Calculated properties

- BeZn2CdSe4 (space group P-42m): DFT (PBEsol) lowest optical phonon at the zone centre (negative if imaginary) 55.31 cm⁻¹, mean electronic relative permittivity 7.153, long-wavelength refractive index (mean over directions) 2.675
- Mg₄O₈SiSn (space group I-4, #82): MACE-MPA-0 (machine-learned potential) lowest optical phonon at the zone centre (negative if imaginary) 103.9 cm⁻¹
- Ca₂SSe₂Sr (space group Immm, #71), -1.2% isotropic strain within the (001) plane: DFT (r2SCAN) lowest optical phonon at the zone centre (negative if imaginary) 113.5 cm⁻¹, mean electronic relative permittivity 4.845, long-wavelength refractive index (mean over directions) 2.201
- MgZn3Se3Te (space group P3m1), +1% biaxial strain in the (11-20) plane: PET-OMAD-S (machine-learned potential) lowest optical phonon at the zone centre (negative if imaginary) 36.56 cm⁻¹
- La3AlC (space group Pm-3m): SevenNet-l3i5 (machine-learned potential) lowest optical phonon at the zone centre (negative if imaginary) -34.36 cm⁻¹
- Ga4Al3As3Sb4 (space group R3m), on the lattice of Ga4Al3P3Sb4: DFT (r2SCAN) lowest optical phonon at the zone centre (negative if imaginary) 30.76 cm⁻¹
- RbYSSe (space group R3m): DFT (PBEsol) lowest optical phonon at the zone centre (negative if imaginary) 74.58 cm⁻¹
- InRh₂Sn₃ (space group Fmm2, #42): PET-OMat-S (machine-learned potential) lowest optical phonon at the zone centre (negative if imaginary) 84.11 cm⁻¹